DFT results

r2SCAN+rVV10 gives a PtSeTe/PtSe₂ van der Waals heterostructure an adhesion energy of 15.11 meV/Å^2, a d_interlayer of 3.58 angstrom and an interfacial dipole step ΔV of -0.198 eV.
r2SCAN+rVV10 gives a W₀.₂₅Mo₀.₇₅Se₂/HfSe₂ van der Waals heterostructure an adhesion energy of 15.64 meV/Å^2, a d_interlayer of 3.494 angstrom and an interfacial dipole step ΔV of -0.05 eV.